Simulation summary

Q: What does r2SCAN give for an O atom (neighbours Zn at 1.96 Å (which has 4 O), Zn at 2.02 Å (4 O), Zn at 2.09 Å (4 O), In at 2.20 Å (6 O)) in non-crystalline InGaZnO4 formed by cooling at 3 kelvin per picosecond (defect-free, melt-quenched sample 7) (remark: not checked against measurements; a learned potential made the glass)?
A: The O 1s binding energy shift in the initial-state approximation, relative to the O mean in the pristine film is 0.17 eV.